Crystal	Space group	Functional	Remark	Magnetic moment per atom [μ_B/atom]
Zr3Ni2Zn	P4/mmm	r2SCAN	-	0.00
tetragonal cesium nitrite	P4$_2$/ncm	r2SCAN	-	0.00
orthorhombic TlZnB$_5$O$_{10}$	Ibam	r2SCAN	-	0.00
hexagonal Rb$_4$Y$_3$BiO$_8$	P6$_3$/mmc	r2SCAN+rVV10	-	0.00
hexagonal Zr$_2$WC$_3$	P6$_3$/mmc	r2SCAN	-	0.00
trigonal In$_8$W$_7$Se$_{15}$S$_7$	P$\bar{3}$	r2SCAN	-	0.00
rhombohedral CrVO$_3$	R$\bar{3}$	r2SCAN+U	-	0.00
orthorhombic IrWTe$_4$	Pmn2$_1$	r2SCAN+rVV10	the magnetic order is undecided	0.00
rhombohedral Sc$_{12}$Ga$_3$SbO$_{24}$	R3	HSE06	-	0.00
triclinic In$_8$Ga$_{23}$IrO$_{48}$	P1	HSE06	-	0.00
Cd2Al3S6	I-43m	r2SCAN+rVV10	-	0.00
orthorhombic NaBC	Cmce	r2SCAN	-	0.00
orthorhombic PdIn$_3$	Cmcm	revTPSS	-	0.00
cubic BaSc$_{15}$C$_{10}$	Im$\bar{3}$m	r2SCAN	the magnetic order is undecided	0.04
tetragonal Cs$_2$Ru$_8$Ir$_4$Al$_7$Ge$_3$Si$_2$	I4/mmm	r2SCAN	-	0.00
cubic BaHgZn$_3$Te$_5$	P2$_1$3	r2SCAN+rVV10	-	0.00